Computed values

Rh2PtGa2 (space group No. 164) by r2SCAN meta-GGA -> bulk modulus 184 GPa
TiBi (space group No. 194) by r2SCAN meta-GGA -> mean Bader charge (Ti) 1.18 e, mean Bader charge (Bi) -1.18 e
2H-NbS2 (space group P63/mmc) by r2SCAN+rVV10 -> wavelength (dip in reflectance) 420 nm, reflectance (dip in reflectance) 17 %
TiRh5Ga2 (space group No. 139) by r2SCAN meta-GGA -> mean Bader basin volume (Ti) 9.2 Å³, mean Bader basin volume (Rh) 16.0 Å³, mean Bader basin volume (Ga) 10.5 Å³
Ti3Mo2In (space group No. 123) by r2SCAN meta-GGA -> colour CIELAB (L*) 78, colour CIELAB (a*) 1, colour CIELAB (b*) 0.00, colour CIELAB (C*) 1
Pd2AuTe4 (space group No. 12) by r2SCAN+rVV10 -> mean Bader basin volume (Pd) 18.1 Å³, mean Bader basin volume (Au) 21.2 Å³, mean Bader basin volume (Te) 28.3 Å³
Ca5GaAl4Si5 (space group No. 187) by r2SCAN meta-GGA -> elastic constant (C11) 149 GPa, elastic constant (C12) 57.1 GPa, elastic constant (C13) 26.0 GPa, elastic constant (C33) 66.9 GPa, elastic constant (C44) 40.7 GPa
RbCaCoH6 (space group No. 216) by r2SCAN meta-GGA -> volume 11.8 Å³ per atom